Computed values

* AgCr2O6 (P-1): r2SCAN+U distance between the nearest chromium and oxygen atoms 1.60 angstrom, distance between the nearest silver and oxygen atoms 2.27 angstrom
* Ti4Nb2Al3C3 (C2/c): r²SCAN 3d-projected electron count per Ti site in the occupied bands 2.8, band center ε_3d − E_F of occupied Ti states -2.29 eV, 4d-projected electron count per Nb site in the occupied bands 4.1, band center ε_4d − E_F of occupied Nb states -2.93 eV, 3p-projected electron count per Al site in the occupied bands 2.3, band center ε_3p − E_F of occupied Al states -2.66 eV
* CeCu2Al5 (Immm): r²SCAN density of states at the Fermi level 0.32 per eV per atom
* PmAsO4 (I4_1/amd): r²SCAN ΔH_f -2.59 eV atom⁻¹
* Tl2MnF5·H2O (Cmcm): HSE06 highest Mn on-site moment magnitude within atom-centered spheres 3.28 μB
* Y2Rh12Si7 (P-3): r²SCAN unscreened plasma energy of the conduction electrons 2.50 eV, lowest principal unscreened plasma frequency 2.25 eV, lowest plasmon energy 19.06 eV, LSPR quality factor −ε′/ε″ (λ = 633 nm) 0.11, solar absorptance at zero transmittance 41 %, luminous transmittance T_lum for a 10 nm thin film 22 %
* TmInSnBr6 (P312): r2SCAN+rVV10 energy separation between the two highest valence bands 1.01 eV
* TlMoHCl6 (P1): r2SCAN+U+rVV10 average partial charge on thallium by Bader partitioning 0.81 e, average partial charge on molybdenum by Bader partitioning 1.99 e, average partial charge on hydrogen by Bader partitioning 0.41 e, average partial charge on chlorine by Bader partitioning -0.53 e
* Mg3BeAl8O16 (P6_3mc): r²SCAN distance between the nearest beryllium and oxygen atoms 1.56 angstrom, distance between the nearest aluminum and oxygen atoms 1.87 angstrom, distance between the nearest magnesium and oxygen atoms 1.90 angstrom
* Ni2AlSi (P6_3/mmc): r²SCAN R(450 nm) 45 %, R(550 nm) 50 %, R(633 nm) 49 %, R(650 nm) 49 %
* K3Ce2InS6 (C2/m): r2SCAN+rVV10 energy above the convex hull 44 meV atom⁻¹, E_coh per atom 4.49 eV atom⁻¹, density 3.66 g/cc
* La3AmZr4O14 (R-3m): r²SCAN opposite-spin valence band edge below the VBM 1.89 eV, CBM offset between the two spin channels 1.63 eV
* InPSe2S2 (C2): r2SCAN+rVV10 modulus of elasticity in shear 13.4 GPa, Young's modulus 34.1 GPa, ν 0.27, density 3.93 g/cc, incompressibility K 24.0 GPa, A^U 2.3
* Cs2LiFe(CN)6 (Fm-3m): r²SCAN average partial charge on cesium by Bader partitioning 0.92 e, average partial charge on lithium by Bader partitioning 0.92 e, average partial charge on iron by Bader partitioning 1.21 e, average partial charge on carbon by Bader partitioning 0.79 e, average partial charge on nitrogen by Bader partitioning -1.45 e
* SrPt6Ga4 (P-6m2): r²SCAN electric field gradient V_zz at Sr -4.05 ×10²¹ V/m², strontium electric field gradient (EFG) asymmetry parameter 0.00, abs(C_Q) for Sr 29.9 MHz, highest Sr NQR frequency 4.98 MHz
* Ba3Be2O5 (P2_1/c): r²SCAN effective hole mass 14° away from the [101] direction 1.2 m_e, hole effective mass along b 3.6 m_e, effective hole mass 25° away from the [10−1] direction 4.7 m_e